DFT results

We ran r2SCAN+U and HSE06 on MgFeCr4O8 in Cm and found that its high-frequency dielectric constant is 4.41, its ionic permittivity is 6.85, its index of refraction is 2.10, its birefringence magnitude is 0.075, its optical reflectivity at photon energies below Eg is 0.126 and its electronic contribution to the polarizability is 18.6 Å³ per formula unit. We ran hybrid DFT (HSE06) on orthorhombic strontium stannate in Pnma and found that its high-frequency dielectric constant is 3.81, its index of refraction is 1.95, its birefringence magnitude is 0.008, its optical reflectivity at photon energies below Eg is 0.104 and its electronic contribution to the polarizability is 7.65 Å³ per formula unit. When cesium tetrachloroaurate(III) in C2/c is calculated with hybrid DFT (HSE06), the high-frequency dielectric constant is 3.21, the index of refraction is 1.79, the birefringence magnitude is 0.225, the optical reflectivity at photon energies below Eg is 0.080 and the electronic contribution to the polarizability is 18.3 Å³ per formula unit. We ran hybrid DFT (HSE06) on MnGa2MoO6 in C2/c and found that its high-frequency dielectric constant is 4.22, its index of refraction is 2.05, its birefringence magnitude is 0.169, its optical reflectivity at photon energies below Eg is 0.119 and its electronic contribution to the polarizability is 14.5 Å³ per formula unit. We ran r2SCAN+U and HSE06 on Ce2NCl3 in Ibam and found that its high-frequency dielectric constant is 3.99, its index of refraction is 2.00, its birefringence magnitude is 0.101, its optical reflectivity at photon energies below Eg is 0.111, its electronic contribution to the polarizability is 17.2 Å³ per formula unit and its wavenumber of the highest-lying longitudinal polar phonon is 555 cm⁻¹. When α-sodamide in Fddd is calculated with hybrid DFT (HSE06), the high-frequency dielectric constant is 2.29, the index of refraction is 1.51, the birefringence magnitude is 0.100, the optical reflectivity at photon energies below Eg is 0.042 and the electronic contribution to the polarizability is 3.24 Å³ per formula unit. We ran r2SCAN and HSE06 on Nd3MnAlS7 in P63 and found that its high-frequency dielectric constant is 6.28, its ionic permittivity is 10.1, its index of refraction is 2.51, its birefringence magnitude is 0.015, its optical reflectivity at photon energies below Eg is 0.185 and its electronic contribution to the polarizability is 40.6 Å³ per formula unit. We ran DFT (r2SCAN) on CuBSeS in Cc and found that its high-frequency dielectric constant is 8.36, its ionic permittivity is 1.20, its index of refraction is 2.89, its birefringence magnitude is 0.110, its optical reflectivity at photon energies below Eg is 0.236 and its electronic contribution to the polarizability is 10.5 Å³ per formula unit. When Co(C2H8N2)(C2O4) in P-1 is calculated with r2SCAN+rVV10 and HSE06, the high-frequency dielectric constant is 2.65, the ionic permittivity is 1.17, the index of refraction is 1.63, the birefringence magnitude is 0.179, the optical reflectivity at photon energies below Eg is 0.057 and the electronic contribution to the polarizability is 13.5 Å³ per formula unit. When CaHfIrO6 in P-31c is calculated with hybrid DFT (HSE06), the high-frequency dielectric constant is 5.13, the index of refraction is 2.27, the birefringence magnitude is 0.462, the optical reflectivity at photon energies below Eg is 0.150 and the electronic contribution to the polarizability is 16.6 Å³ per formula unit. When BaMo2O4(PO4)2 in P21/c is calculated with DFT (r2SCAN), the high-frequency dielectric constant is 3.40, the ionic permittivity is 7.90, the index of refraction is 1.84, the birefringence magnitude is 0.133, the optical reflectivity at photon energies below Eg is 0.088 and the electronic contribution to the polarizability is 24.4 Å³ per formula unit. When Tl2GeSe3 in P-1 is calculated with hybrid DFT (HSE06), the high-frequency dielectric constant is 8.06, the index of refraction is 2.84, the birefringence magnitude is 0.330, the optical reflectivity at photon energies below Eg is 0.230 and the electronic contribution to the polarizability is 29.2 Å³ per formula unit. When CHKN4O in P21/c is calculated with hybrid DFT (HSE06), the high-frequency dielectric constant is 2.44, the index of refraction is 1.56, the birefringence magnitude is 0.235, the optical reflectivity at photon energies below Eg is 0.048 and the electronic contribution to the polarizability is 7.59 Å³ per formula unit. When NaMo6Cl13 in P-1 is calculated with r2SCAN+U and r2SCAN+U+rVV10, the high-frequency dielectric constant is 4.07, the ionic permittivity is 1.37, the index of refraction is 2.02, the birefringence magnitude is 0.089, the optical reflectivity at photon energies below Eg is 0.114 and the electronic contribution to the polarizability is 57.4 Å³ per formula unit. We ran hybrid DFT (HSE06) on calcium gluconate in C2 and found that its high-frequency dielectric constant is 2.45, its index of refraction is 1.56, its birefringence magnitude is 0.074, its optical reflectivity at photon energies below Eg is 0.048 and its electronic contribution to the polarizability is 30.7 Å³ per formula unit. We ran DFT (r2SCAN) on langasite-type BNGS and found that its high-frequency dielectric constant is 3.38, its ionic permittivity is 9.23, its index of refraction is 1.84, its birefringence magnitude is 0.057, its optical reflectivity at photon energies below Eg is 0.087 and its electronic contribution to the polarizability is 34.7 Å³ per formula unit. When BaCr2O4 in Pmmn is calculated with hybrid DFT (HSE06), the high-frequency dielectric constant is 4.06, the index of refraction is 2.01, the birefringence magnitude is 0.111, the optical reflectivity at photon energies below Eg is 0.113 and the electronic contribution to the polarizability is 11.4 Å³ per formula unit. When pseudobrookite Ga2TiO5 is calculated with hybrid DFT (HSE06), the high-frequency dielectric constant is 4.08, the index of refraction is 2.02, the birefringence magnitude is 0.074, the optical reflectivity at photon energies below Eg is 0.114 and the electronic contribution to the polarizability is 10.7 Å³ per formula unit. When Ca5N2S2 in C2/m is calculated with hybrid DFT (HSE06), the high-frequency dielectric constant is 4.74, the index of refraction is 2.18, the birefringence magnitude is 0.020, the optical reflectivity at photon energies below Eg is 0.137 and the electronic contribution to the polarizability is 24.6 Å³ per formula unit. When Ba2YInS5 in Cmc21 is calculated with r2SCAN and r2SCAN+rVV10, the high-frequency dielectric constant is 5.34, the ionic permittivity is 7.38, the index of refraction is 2.31, the birefringence magnitude is 0.063, the optical reflectivity at photon energies below Eg is 0.157 and the electronic contribution to the polarizability is 33.7 Å³ per formula unit. When Pr4O4(PO4)Cl in Pmn21 is calculated with hybrid DFT (HSE06), the high-frequency dielectric constant is 3.49, the index of refraction is 1.87, the birefringence magnitude is 0.085, the optical reflectivity at photon energies below Eg is 0.091 and the electronic contribution to the polarizability is 24.4 Å³ per formula unit. When CdZnO2 in P-4m2 is calculated with hybrid DFT (HSE06), the high-frequency dielectric constant is 4.36, the index of refraction is 2.09, the birefringence magnitude is 0.018, the optical reflectivity at photon energies below Eg is 0.124 and the electronic contribution to the polarizability is 6.99 Å³ per formula unit. When bixbyite scandium(III) oxide is calculated with hybrid DFT (HSE06), the high-frequency dielectric constant is 3.91, the index of refraction is 1.98, the birefringence magnitude is 0.000, the optical reflectivity at photon energies below Eg is 0.108 and the electronic contribution to the polarizability is 6.99 Å³ per formula unit. Experimentally, Sc2O3 (Ia-3) has an electronic permittivity of 4 (square of refractive index) and a refractive index of 1.9943 (cubic, at 589 nm). When Ba3CoO5 in I4/mcm is calculated with r2SCAN+U and HSE06 (remark: has imaginary modes), the high-frequency dielectric constant is 4.24, the index of refraction is 2.06, the birefringence magnitude is 0.077, the optical reflectivity at photon energies below Eg is 0.120, the electronic contribution to the polarizability is 19.2 Å³ per formula unit and the wavenumber of the highest-lying longitudinal polar phonon is 714 cm⁻¹. When Y2Zr2O5Se2 in I4/mmm is calculated with hybrid DFT (HSE06), the high-frequency dielectric constant is 5.13, the index of refraction is 2.26, the birefringence magnitude is 0.080, the optical reflectivity at photon energies below Eg is 0.150 and the electronic contribution to the polarizability is 26.5 Å³ per formula unit. When Cs2TaCl6 in Fm-3m is calculated with hybrid DFT (HSE06), the high-frequency dielectric constant is 3.01, the index of refraction is 1.73, the birefringence magnitude is 0.000, the optical reflectivity at photon energies below Eg is 0.072 and the electronic contribution to the polarizability is 25.5 Å³ per formula unit. When RbSF5 in Pnma is calculated with DFT (r2SCAN), the high-frequency dielectric constant is 2.07, the ionic permittivity is 4.50, the index of refraction is 1.44, the birefringence magnitude is 0.094, the optical reflectivity at photon energies below Eg is 0.033 and the electronic contribution to the polarizability is 7.24 Å³ per formula unit. When TlCu(SO4)(OH) in P21/m is calculated with hybrid DFT (HSE06), the high-frequency dielectric constant is 3.30, the index of refraction is 1.82, the birefringence magnitude is 0.089, the optical reflectivity at photon energies below Eg is 0.084 and the electronic contribution to the polarizability is 11.7 Å³ per formula unit. We ran r2SCAN and r2SCAN+rVV10 on MgSb2Te4 in R-3m and found that its high-frequency dielectric constant is 19.9, its ionic permittivity is 52.2, its index of refraction is 4.47, its birefringence magnitude is 0.815, its optical reflectivity at photon energies below Eg is 0.402 and its electronic contribution to the polarizability is 45.0 Å³ per formula unit. We ran hybrid DFT (HSE06) on Ca2ZnAsN in P21/m and found that its high-frequency dielectric constant is 7.30, its index of refraction is 2.70, its birefringence magnitude is 0.338, its optical reflectivity at photon energies below Eg is 0.211 and its electronic contribution to the polarizability is 15.8 Å³ per formula unit. We ran hybrid DFT (HSE06) on Ca5SeS4 in C2/m and found that its high-frequency dielectric constant is 4.54, its index of refraction is 2.13, its birefringence magnitude is 0.004, its optical reflectivity at photon energies below Eg is 0.131 and its electronic contribution to the polarizability is 30.6 Å³ per formula unit. We ran DFT (r2SCAN) on BaMoO4 in Pnma (remark: has imaginary modes) and found that its high-frequency dielectric constant is 3.25, its index of refraction is 1.80, its birefringence magnitude is 0.014, its optical reflectivity at photon energies below Eg is 0.082, its electronic contribution to the polarizability is 10.5 Å³ per formula unit and its wavenumber of the highest-lying longitudinal polar phonon is 939 cm⁻¹.